amorphous In-Zn oxide (In:Zn = 1:5), O atom (neighbours Zn at 1.93 Å (which has 4 O), Zn at 2.04 Å (4 O), Zn at 2.07 Å (4 O), In at 2.18 Å (5 O)), defect-free, quenched sample 3, 1 eV broadening, energy scale calibrated to ZnO's measured peak; r²SCAN with half a core hole (remark: such values missed their lab check; a learned potential made the glass); O K-edge XANES onset energy at σ = 0.25 Mb 531.30 eV; O K-edge absorption centroid position in the 528–548 eV window 538.74 eV; O K-edge NEXAFS peak position (1st of 5) 533.3 eV; O K-edge XAS peak position (peak 2 of 5) 537.7 eV; photon energy at the 3rd of 5 O K-edge absorption maxima 540.8 eV; location of the 4th of 5 maxima in the O K-edge absorption cross-section 542.9 eV